First-principles data

delafossite CuScO₂ (R3̄m, No. 166)
functional: r2SCAN
formation energy: -2.59 eV per atom